Computed values

We ran r2SCAN+U on hexagonal Mg2Mn3O8 [P6_3mc, no. 186] and found that its bulk-to-shear modulus ratio is 2.13, its longitudinal wave velocity is 7.74 km s⁻¹, its transverse acoustic velocity is 4.16 km s⁻¹, its average sound speed v_avg is 4.64 km s⁻¹, its characteristic Debye temperature Θ is 637 K and its minimum lattice contribution to the thermal conductivity is 1.9 W/mK.